- Cd₂Zn₃SSe₄ (space group R3m): PBEsol+D3(BJ) formation energy -0.5 eV atom⁻¹
- Y₄PtGa₃ (space group Imm2): r2SCAN+SOC (remark: doubtful: it includes the strain energy of another functional's geometry) formation energy -0.9 eV atom⁻¹
- SnIn₂Se₂Te₂ (space group Imm2): PBEsol formation energy -0.3 eV atom⁻¹
- InAl4N2As3 (space group I-4m2): SCAN (remark: doubtful: it includes the strain energy of another functional's geometry) formation energy -0.6 eV atom⁻¹
- BiCrF₆ (space group R-3): r2SCAN (remark: doubtful: it relaxed to a cell whose proportions differ from the given one's by over 8%) formation energy -2.8 eV atom⁻¹
- MgAu5Sn (space group P4/mmm): BLYP formation energy -0.3 eV atom⁻¹
- CaTiAs₂O₈ (space group C2/m): PBEsol formation energy -2.1 eV atom⁻¹
- TiPtRu2Si4 (space group Pm): LDA (remark: doubtful: it includes the strain energy of another functional's geometry) formation energy -0.6 eV atom⁻¹
- BaSr₂Cu₄ (space group Immm): PBEsol formation energy 0.0 eV atom⁻¹
- Pt₂Ni₂CuRu₃ (space group I4mm): PBEsol formation energy 0.1 eV atom⁻¹
- Pt₂S₃Te (space group C2/m): rMS-RPBEl (remark: doubtful: it includes the strain energy of another functional's geometry) formation energy -0.3 eV atom⁻¹
- CrTiN₂ (space group Cm): r2SCAN (remark: doubtful: it includes the strain energy of another functional's geometry) formation energy -1.2 eV atom⁻¹
- ZrRuCoGe (space group F-43m): PBEsol formation energy -0.5 eV atom⁻¹
- Pd₃Ni₃Ag₂AuIn₆ (space group R3): TM (remark: doubtful: it includes the strain energy of another functional's geometry) formation energy -0.2 eV atom⁻¹
- Pd₂Ni₂SnGe (space group C2/m): HSE06 formation energy -0.5 eV atom⁻¹
- Zn₂CdS₃ (space group Cmc2₁): MACE-MPA-0+D3(BJ) (machine-learned potential) formation energy -0.8 eV atom⁻¹
- Mo2RhNi (space group P4/mmm): OFR2 formation energy -0.1 eV atom⁻¹
- BaNdV₂O₅ (space group P4/mmm): r2SCAN (remark: doubtful: the run may have ended in a false, metastable or unconverged electronic or spin state) formation energy -2.9 eV atom⁻¹
- CeScNi2Bi2 (space group P-4m2): PET-OMat-S (machine-learned potential) formation energy -0.6 eV atom⁻¹
- Ga4Al3NAs6 (space group R3m): r2SCAN formation energy -0.4 eV atom⁻¹
- VB₄ (space group Immm): r2SCAN formation energy -0.3 eV atom⁻¹
- HgBeP (space group P63/mmc): LDA formation energy 0.1 eV atom⁻¹
- AsS₃F (space group Pc): SOGGA11 (remark: doubtful: it includes the strain energy of another functional's geometry) formation energy -0.2 eV atom⁻¹
- CsTlIn₂Cl₄ (space group P2/m): HSE06 (remark: doubtful: it includes the strain energy of another functional's geometry) formation energy -1.2 eV atom⁻¹